Ag9Ga2Sn (#164); LDA (remark: doubtful: it includes the strain energy of another functional's geometry); energy of mixing from Ag3Ga and Ag3Sn in the Pm-3m structure: 6.708 meV/atom
TaWMoN3 (#156), neutral vacancy on the N sublattice (V_N) (next to 3 Ta and 3 W), 24-atom host supercell, chemical potentials taken from the elemental phases; PBEsol; defect formation energy: 2.28 eV
SnGe (P-3m1), P substituting for Ge (next to 1 Ge and 3 Sn), 25% P; r2SCAN; lattice constant a: 4.388 Å; lattice constant c: 13.64 Å; mean distance from the doped site to its 4 nearest neighbours: 2.542 Å; change in volume per atom: -1.163 %
beta-SrSi2 (I41/amd), La substituting for Sr, 1 in 10; TPSS (remark: doubtful: it includes the strain energy of another functional's geometry); substitution energy: -0.95 eV